When the (100) facet of TiPdAlAs in Pmn21, no. 31 (9.0 Å thick) is calculated with DFT-PBE, the surface energy is 1.25 J/m². When the (110) facet of TiO2-B (10.6 Å thick) is calculated with Buckingham (force field), the surface energy is 1.15 J/m². Experimentally, TiO2 (rutile, P42/mnm) has a mean surface energy of 2.2 J/m² (anhydrous surface). When the (010) facet of Sb2SeTe2 in Pm, no. 6 (14.7 Å thick) is calculated with DFT-PBE, the surface energy is 0.30 J/m². We ran MACE-MPA-0 (machine-learned potential) on the (001) facet of wolframite-type ScTaO4 in P2/c, no. 13 (5.1 Å thick) and found that its surface energy is 1.08 J/m².